DFT results

1. RbKCdO2 [I4mm]: HSE06 energy of formation -1.05 eV/atom
2. HfMn4Zn [F-43m]: HSE06 calculated band gap 0.00 eV